{"compound": "Ca2MoO4", "space_group": "Pbca, no. 61", "method": "r²SCAN", "ρ [g/cm3]": 4.35, "energy above the convex hull of competing phases [meV atom⁻¹]": 65, "cohesive energy [eV atom⁻¹]": 5.76}
{"compound": "Fe21O23", "space_group": "P1, no. 1", "method": "r2SCAN+U", "ρ [g/cm3]": 5.56, "energy above the convex hull of competing phases [meV atom⁻¹]": 42}
{"compound": "BaNi2Zn9", "space_group": "I4_1/amd, no. 141", "method": "r2SCAN+rVV10", "ρ [g/cm3]": 7.51, "energy above the convex hull of competing phases [meV atom⁻¹]": 27, "cohesive energy [eV atom⁻¹]": 2.49, "density of states at the Fermi energy [per eV per atom]": 0.56}
{"compound": "YMoB4", "space_group": "Pbam", "method": "r2SCAN+rVV10", "ρ [g/cm3]": 5.99, "energy above the convex hull of competing phases [meV atom⁻¹]": -42, "cohesive energy [eV atom⁻¹]": 6.61}